Computed values

r2SCAN+D4 predicts that BSi2As (I-42d, no. 122) has a V/N of 16.1 Å3/atom.

LDA gives BeCuAgGeTe4 (I-4, no. 82) a near-Fermi-level density of states (DOS, window half-width ≈ 0.4 eV) of 0.327 states/eV per atom.

PBEsol gives LaOsSi3 (I4mm, no. 107) a V/N of 17.9 Å3/atom.

SevenNet-0 (machine-learned potential) predicts that ZnB2GeO6 (R-3, no. 148) (remark: without LO-TO splitting) has a highest optical phonon frequency at Γ of 1196 cm^-1.

optB88-vdW predicts that Si10GeC (Cm, no. 8) has a computed energy band gap of 0.00 eV.

HSE06 gives BaCuZnGa2 (I-4m2, no. 119) a near-Fermi-level density of states (DOS, window half-width ≈ 0.2 eV) of 0.490 states/eV per atom, an isotropic shear modulus μ (Hill approximation) of 27.02 GPa, a Hill-averaged Young's modulus of 68.94 GPa, a c11 of 108.0 GPa, a c12 of 9.81 GPa and a c13 of 39.93 GPa.

LDA predicts that CaAl2C2 (P-3m1) has a frequency of the lowest Γ-point optical mode (negative values denote imaginary frequencies) of 206.6 cm^-1.

SG4 predicts that Sr2AgGa (P4/mmm, no. 123) has a computed energy band gap of 0.00 eV.

r2SCAN+D3(BJ) gives HfTiSe2Te2 (Pm, no. 6) (ε_biax = +0.5% in the (100) plane) a near-Fermi-level density of states (DOS, window half-width ≈ 0.2 eV) of 0.278 states/eV per atom, an elastic strain energy of 0.408 meV per atom and an average in-plane normal stress (+ tensile, − compressive) of 0.562 GPa.

r2SCAN predicts that MoV4 (I4/m, no. 87) (lattice fixed to that of MoFe4) has a frequency of the lowest Γ-point optical mode (negative values denote imaginary frequencies) of 225.5 cm^-1.

PBEsol gives MgZn2In2O6 (R3m, no. 160) a hole effective mass mh* harmonically averaged over directions of 1.534 m_e, an isotropic shear modulus μ (Hill approximation) of 46.06 GPa, a Hill-averaged Young's modulus of 124.4 GPa, a c11 of 217.8 GPa and a c12 of 139.7 GPa.

r2SCAN+SOC predicts that Ta5W3 (P4/mmm) has a V/N of 17.1 Å3/atom.